First-principles data

Q: What does r²SCAN give for polar orthorhombic (Pca21) HfO2 with uncompensated vacancies on 3.12% of the O sites ((111) film at 0% biaxial strain, Hf32O62 cell, uniform polarization reversal with the polar and spacer layers swapping roles) (remark: not checked against measurements)?
A: The energy of the reversed state relative to the start, with the dopants left in place is 14.8 meV per formula unit and the spontaneous polarization (half the charge switched along c) is 52.6 μC/cm².

Q: What does HSE06 ΔSCF on r2SCAN+rVV10 geometries give for an S atom (bonded to H and C, and to Al of the surface; accepting an H bond from O, donating an H bond to O) of intact adsorbed EtSH on hydroxylated α-Al2O3(1-102) (4.1 terminal OH/nm², 4.1 bridging OH/nm²) (coverage 0.82 per nm²) (remark: its lab check passed, but had no case like this; at best metastable, as a reacted form is lower)?
A: The core-level S 2p3/2 binding energy (from the vacuum level of the adsorbate-free surface, calibrated to one measured line) is 167.86 eV.

Task: estimate the r²SCAN result for interstitial H in amorphous In-Y oxide (In:Y = 5:1) (Fermi level at the conduction band minimum, against ½H2) (remark: a learned potential made the glass; not checked against measurements).
Answer: standard deviation over sites of the formation energy (charge +1) 0.23 eV and standard deviation over sites of the formation energy (charge -1, counting only the hydride at -1) 0.34 eV

Task: estimate the HSE result for a chromium substitutional on silicon (Cr_{Si}) in sinoite (Si2N2O) (charge -2, spin 2, about C1 symmetry, nucleus: Si with 1 O at 1.65 Å and 3 N at 1.65 to 1.76 Å, 3.03 Å from the atom with the most spin) (remark: the isotropic part lacks core polarization).
Answer: principal ²⁹Si hyperfine value (smallest in size) -4.77 MHz, principal ²⁹Si hyperfine value (middle in size) -5.02 MHz and principal ²⁹Si hyperfine value (largest in size) -6.33 MHz

Task: estimate the r²SCAN result for an O atom (bonded to 2 In and 2 Zn; 3.46 Å from the defect) at an O vacancy holding one H (charge -1; as H on metal; the missing O was bonded to 2 In and 2 Zn; nearest metals Zn at 1.7 Å, In at 1.8 Å, Zn at 2.0 Å, In at 2.4 Å and In at 3.5 Å) in amorphous 2:1:3 indium-gallium-zinc oxide (remark: such values missed their lab check; a learned potential made the glass; it may ionize in a larger cell; metals trap two of the electrons, and in HSE06 such forms are almost never as stable as charge +1).
Answer: quadrupole coupling C_Q of ¹⁷O -0.84 MHz and field-gradient asymmetry η 0.66

Q: What does LAK ΔSCF on r2SCAN geometries give for an O atom (neighbours Ga at 1.81 Å (which has 4 O), Zn at 1.92 Å (4 O), Ga at 1.97 Å (3 O); 3.49 Å from the defect) at an O vacancy with one H 3.1 Å away (charge -1; as H on metal; the missing O was bonded to 3 Ga; the metals nearest to the vacant site are Ga at 1.6 Å, Ga at 2.3 Å, Ga at 2.6 Å, Ga at 3.0 Å and Zn at 3.2 Å) in amorphous 1:4:1 indium-gallium-zinc oxide (remark: not checked against measurements; a learned potential made the glass; it may ionize in a larger cell; metals trap two of the electrons, and in HSE06 such forms are almost never as stable as charge +1; includes a lasting rearrangement of the glass; without the cell's charged background, about 0.2 eV higher per unit of positive charge)?
A: The core-level O 1s binding-energy shift (relative to its element's mean in the defect-free film) is -0.34 eV.

Q: What does ωB97M-V//ωB97X-D3(BJ) give for the gas-phase ligand exchange Rh(Me-amd)(CO)2 + SiH2Cl2 → RhCl(CO)2 + SiH2ClN(C(CH3)(NCH3))(CH3) (Me-amd: N,N'-dimethylacetamidinate)?
A: The Eckart tunneling factor at the highest transition state (100 °C) is 1, the Eckart tunneling factor at the highest transition state (200 °C) is 1, the Eckart tunneling factor at the highest transition state (300 °C) is 1 and the Eckart tunneling factor at the highest transition state (400 °C) is 1.

Q: What does rev-vdW-DF2 give for SiH3SiHSiH3 on Ni/Si-terminated NiSi(111) with 8.6 preadsorbed CO per nm² (1.16 nm² cell) (remark: this method missed its lab check on clean surfaces; the layer rearranges into a higher form than its reference, and a lower one may exist)?
A: The formation energy (against SiH4(g) and H2(g)) is 0.38 eV and the change in adsorption energy from the clean surface (positive if weaker) is 1.55 eV.

Q: What does ωB97M-V/SMD//B3LYP-D4 give for the aqueous cleavage of the Ge-Ge bond of Ge(OH)2-Ge on an edge of a ten-atom cage cut from germanium and capped with H, as on a (100) face (a cluster model of germanium) by water (3 further explicit waters, in pure water, direct path with no adduct) (remark: this method missed its lab check; no saddle was found, so a constrained structure stands in for it)?
A: The Gibbs energy of the first transition state relative to the separated reactants (Ge-O forms and Ge-Ge breaks, 25 °C) is 129.7 kJ/mol.

Q: What does RPBE on r2SCAN geometries give for vacancy-assisted gold migration in orthorhombic TiSi in No. 62 (on Ti's site, paired with a vacancy of Ti, axes b < c < a) (remark: not checked against measurements; activation energies built on it missed their lab check)?
A: The migration barrier (along [010]) is 3.09 eV, the upper bound on the migration barrier (in all three dimensions) is 3.53 eV and the top of the highest hop in which the guest moves (above the lowest guest-vacancy pair) is 0.69 eV.

Task: estimate the GGA-PBEsol result for the band of the Si-H stretch of SiH3 bonded to C (the lower in wavenumber of 2 such; 2 modes per cell) at the reacting site after the step SiH4(g) → SiH3* + H* (at the two atoms of one dimer (bare Si and bare C)) on Si(001)-2×1 surface without adsorbates (2.4 nm² cell) (remark: another conformer than in r2SCAN+rVV10; the product may have lower forms).
Answer: harmonic wavenumber (intensity-weighted mean) 2122 cm-1

Task: estimate the r2SCAN+rVV10 with PBEsol's Born charges and ε∞ result for anatase-phase TiO2 in which 1 Ga and 1 Sb replace Ti atoms in a cell of 16 formula units (lowest arrangement found, stress-free, space group Pm, the ideal anatase cell's axes a ≤ b, single domain at 0 K and fixed strain) (remark: this method missed its lab check).
Answer: mean static permittivity 41.6, static permittivity along a 50.1, static permittivity along b 50.4 and static permittivity along c 24.2

Q: What does RPBE//rev-vdW-DF2 give for the reaction C6H6* → cyclo[CCHCHCHCHCH]* + H* on Ru/Si-terminated CsCl-type RuSi(110) precovered with 14.4 Si per nm² (0.97 nm² cell) (remark: it binds differently on the clean surface)?
A: The energy of the transition state less that on the clean surface, both relative to the gas is 0.01 eV.

Q: What does rev-vdW-DF2 give for the reaction RhCl(CO)2* → Rh(CO)2* + Cl* on Rh(211) precovered with 3.7 Si per nm² (1.07 nm² cell) (remark: this method missed its lab check on clean surfaces' barriers; a bond is so stretched that an adsorbate may be little more than its pieces; a ligand is bound by another atom than usual; an adsorbed state may be short-lived; it may split as it lands; no saddle, as the path falls straight to the products; the top lies below the separated reactants or products)?
A: The energy of the proposed path's top above the adsorbed reactant is -0.03 eV.

Task: estimate the TASK on r2SCAN geometries result for heavily selenium-doped In2O3 (Ia-3) with 6.25% indium-site substitution (1.9×10²¹ cm⁻³) (periodic array of neutral dopants, site beside 6 O, at the undoped r2SCAN lattice, site symmetry 1, no spin-orbit coupling) (remark: not checked against measurements; another form is close in energy, and other methods may prefer it).
Answer: Fermi level above the conduction band edge (undoped host with as many electrons in rigid bands) 1.593 eV and density of states at the Fermi level (undoped host with as many electrons in rigid bands) 2.4e+21 per eV per cm³

Q: What does PBEsol on r2SCAN+rVV10 geometries give for a free-standing (0001) film of 7 cation layers cut from wurtzite (P63mc) AlN (2×2 cell, with 3 × (OH⁻ added on the positive face and H⁺ added on the negative face), doped with 1 Ga for Al per 33 Å² cell, dopants in the outermost cation layer at the polarization's negative face) (remark: not checked against measurements)?
A: The solution energy (taking up wurtzite GaN and giving off wurtzite AlN) is -0.050 eV per Ga.